Task: estimate the r²SCAN result for Rb2Na2Pb4SbAs3 (Cm).
Answer: bulk modulus K 23 GPa

Task: estimate the DFT-LDA result for a (1 1 0) slab of Sc3Te4 (C2/m) (11.6 Å thin film).
Answer: computed bandgap 0.0 eV

Q: What does PBEsol+DMFT give for CrNi3 (P6_3/mmc)?
A: The max. long-lived d moment (PM state) is 2.369 μ_B and the largest instantaneous d-electron local moment is 3.006 μ_B.

Q: What does r²SCAN give for a neutral vacancy on the Se sublattice (V_Se) in Al2S2Se (I4_1md) (40-atom simulation cell, with respect to the elemental phases)?
A: The E_f is 3.4 eV.

Q: What does mBEEF give for Pt substituting for Cu (site 2 of 2) in SrCu (P63/mmc) (1 in 16) (remark: doubtful: it includes the strain energy of another functional's geometry)?
A: The substitution energy is -1.7 eV.

Q: What does HSE give for neutral In on the Rh site (In_Rh) in IrRhIn2 (P4/mmm) (supercell of 32 atoms)?
A: The near-Fermi-level density of states (DOS, window half-width ≈ 0.4 eV) is 0.353 states/eV per atom.

Q: What does DD-PBE0 give for a neutral native Te interstitial (Te_i) in Pb8Se3Te5 (P-4m2) (supercell of 32 atoms) (remark: doubtful: the step to a band edge, which was taken from another method's bands, may not hold here)?
A: The computed widest band gap in the vicinity of the Fermi level is 0.614 eV and the computed gap between the highest occupied and lowest unoccupied levels is 0.614 eV.

Q: What does GGA-PBEsol give for a Zn dopant on a Si site (Zn_Si) in HfCu2Si2 (I4/mmm) (site fraction 1/10)?
A: The near-Fermi-level density of states (DOS, window half-width ≈ 0.4 eV) is 0.208 states/eV per atom.

Task: estimate the HISS result for a (0 1 0) slab of CuMnBiSe3 (P2_1/m) (3.9 Å thin film) (remark: not the ground state).
Answer: ionization energy 6.0 eV

Q: What does PET-OMAD-S (machine-learned potential) give for Al4NP2Sb (Pmm2)?
A: The atomic volume is 19 Å3/atom.

Q: What does GGA-PBEsol give for a neutral Fr vacancy in Fr2Ni3S4 (Fmmm) (36-atom cell)?
A: The computed widest band gap in the vicinity of the Fermi level is 0.836 eV and the computed gap between the highest occupied and lowest unoccupied levels is 0.000 eV.

Q: What does MS-B86bl give for a Hf dopant on a Nb site (Hf_Nb) in NbPd2Al3 (P4/mmm) (site fraction 1/4)?
A: The near-Fermi-level density of states (DOS, window half-width ≈ 0.4 eV) is 0.366 states/eV per atom.